Simulation summary

r²SCAN+rVV10 predicts that the reaction Si-O + HF → Si-F + H-O of one molecule with one Si-O bond in porous low-k organosilicate glass (SiCOH) with two methyl groups per three Si atoms (simulated as Si27C18O45H54) (at one 1.64 Å bond picked for a low transition state, with the attacked Si bonded to 3 O and 1 C, and the leaving O to 2 Si at an angle of 128° to the bond) (remark: this method missed its lab check on reaction energies; the glass is a bond-switching model) has a free energy of reaction (each gas at 1 bar, 25 °C) of -0.19 eV, a free energy of reaction (each gas at 1 bar, 400 °C) of 0.34 eV and a free energy of reaction (each gas at 1 bar, 900 °C) of 1.00 eV.